We ran GGA-PBEsol on LiMg2O4 (Imma, No. 74) and found that its volume per atom is 10.5 Å3/atom.
When Hg (P6/mmm, No. 191) (uniaxial strain ε = -0.8% along [0001]) is calculated with DFT-LDA (remark: doubtful), the N(E) within ~0.2 eV of EF is 0.163 states/eV per atom.